DFT results

rMS-RPBEl predicts that intermetallic Ni2CuAl4 (11-20) in R-3m, no. 166 (film thickness 10.1 Å) has a work function of 4.54 eV.

PET-OMat-S+D3(BJ) (machine-learned potential) gives the gallium aluminum sulfide GaAlS3 in Cmc2_1, no. 36 (remark: without LO-TO splitting) a highest zone-center phonon frequency of 418 cm⁻¹.

HLE17 predicts that H_{i}⁰ in sodium barium gallium fluoride NaBaGaF6 in P312, no. 149 (supercell size: 27 atoms) has a net spin moment of the cell of 1 μB.

DFT-HSE06 gives BaCuPS4 (100) in I-4, no. 82 (film thickness 10.1 Å) an ionization potential of 5.78 eV.

DFT-PBEsol predicts that a (11-20) slab of cadmium mercury sulfide Cd2HgS3 in P3m1, no. 156 (film thickness 4.1 Å) has a surface energy of 0.30 J/m².

DFT-PBEsol predicts that Pb_{Sc} in ScAlO3 perovskite in Pnma, no. 62 (1 of 8 replaced) has a net spin moment of the cell of 1 μB and a largest spin moment on one atom of 0.191 μB.

DFT-HSE06 gives vanadium substituting for tungsten in monoclinic WP2 (1 of 12 replaced) a density of states within about 0.4 eV of the Fermi level of 0.254 states/eV per atom.

DFT-HSE06 predicts that a neutral Nb-on-Rh antisite in Nb3Rh in Fm-3m (32-atom cell) has a density of states within about 0.4 eV of the Fermi level of 0.485 states/eV per atom.